Calculated properties

| formula | symmetry | functional | bulk elastic modulus [GPa] |
|---|---|---|---|
| orthorhombic TaAuZn2 | Cmmm | r2SCAN | 153 |
| tetragonal FeRh2Co | I-4m2 | PBEsol | 223 |